When KV3O6(SeO3)2 (P6_3, #173) is calculated with HSE06 hybrid DFT, the computed band-gap energy is 4.05 eV.
When LiAgIn2Te4 (I-4, #82) is calculated with HSE06 hybrid DFT, the computed band-gap energy is 1.64 eV.
We ran HSE06 hybrid DFT on KNaLaNbO5 (P4/nmm, #129) and found that its computed band-gap energy is 5.07 eV.
When Fe2SeS3 (Pm, #6) is calculated with DD-r2SCANH with spin-orbit coupling, the computed band-gap energy is 1.53 eV.
We ran HSE06 hybrid DFT on CsSiIO6 (P312, #149) and found that its computed band-gap energy is 4.80 eV.
We ran HSE06 hybrid DFT on Fe3Nb3SbTe3 (R3m) and found that its computed band-gap energy is 0.80 eV.
When ThMo3C4 (Pm-3n) (no spin) is calculated with DFT (PBE), the computed band-gap energy is 0.00 eV.
When MgHfS2 (P6_3/mmc, #194) is calculated with HSE06 hybrid DFT, the computed band-gap energy is 0.74 eV.
We ran r2SCAN+U+rVV10 on Fe2PdCl8 (C2/m, #12) and found that its computed band-gap energy is 1.59 eV.
When Li11Bi2I5 (R3m, #160) is calculated with r2SCAN+rVV10, the computed band-gap energy is 1.63 eV.
When BiSb2Br2 (C2/m, #12) is calculated with r2SCAN+rVV10, the computed band-gap energy is 0.12 eV.
When V2MnRu4Sn (P4/mmm, #123) is calculated with r2SCAN meta-GGA, the computed band-gap energy is 0.00 eV.
When MnNi6Al (P4/mmm, #123) is calculated with DFT (PBEsol), the computed band-gap energy is 0.00 eV.
When Au2V2F15 (P-1, #2) is calculated with r2SCAN+U, the computed band-gap energy is 0.98 eV.
When BaVO2N (Cm) is calculated with r2SCAN+rVV10, the computed band-gap energy is 1.52 eV.
When B5SeS4 (C2/m, #12) is calculated with r2SCAN meta-GGA, the computed band-gap energy is 2.46 eV.